transition-state theory on HSE06-D3(BJ)//r²SCAN+rVV10 predicts that the reaction Mo(CO)6 → Mo(CO)5* + CO at a full inhibitor layer of bis(dimethylamino)dimethylsilane (bound by SiMe2(NMe2)2 + H* → SiC4H12N* + C2H7N; 2.1 per nm²), less one molecule per cell, on a-SiO₂ with an OH site density of 4.1 sites/nm² (1.45 nm² periodic slab, gas held at 10 Pa) (remark: not checked against measurements; one patch of a glass that a learned potential made; the reference layer relaxed to a lower form; the slab has a lower form; with estimated vibrations) has a Arrhenius activation energy of the reaction from the adsorbed state (250 °C) of 1.44 eV, a log10 of the rate constant of the reaction from the adsorbed state in s⁻¹ (250 °C) of -1.1, a log10 of the reverse rate constant in s⁻¹ (250 °C) of 10.7, a Arrhenius activation energy of desorption of the gaseous product (250 °C) of 0.11 eV, a log10 of the rate constant of desorption of the gaseous product in s⁻¹ (250 °C) of 12.4 and a log10 of the reaction probability per collision (250 °C) of -12.0.
transition-state theory on HSE06-D3(BJ)//r²SCAN+rVV10 gives the reaction [C4H10O3Si]H* + Hf(NMe2)4 → [C4H10O3Si]Hf(NMe2)3* + HNMe2 (Hf(NMe2)4 = tetrakis(dimethylamido)hafnium) at a full inhibitor layer of butyltrihydroxysilane (bound by Si(nBu)(OH)3 + NH2* → SiC4H11O3* + NH3; 3.4 per nm²) on NH₂/NH-terminated amorphous Si₃N₄ (4.3 NH₂/nm², 4.3 NH/nm²) (1.16 nm² periodic slab, gas held at 10 Pa) (remark: not checked against measurements; its edge-sharing tetrahedra may be unusually reactive; one patch of a glass that a learned potential made; the slab has a lower form; with estimated vibrations) a Arrhenius activation energy of the reaction from the adsorbed state (250 °C) of 0.67 eV, a log10 of the rate constant of the reaction from the adsorbed state in s⁻¹ (250 °C) of 1.9, a log10 of the reverse rate constant in s⁻¹ (250 °C) of 4.0 and a log10 of the reaction probability per collision (250 °C) of -10.7.